At the ωB97M-V//ωB97X-D3(BJ) level, dissociative electron ionisation of an isolated Mn(OAc)<sub>2</sub> molecule into Mn(OAc)⁺, neutral OAc and 2 outgoing electrons (remark: not checked against measurements) shows a 0 K thermochemical limit for the reaction of 11.92 eV.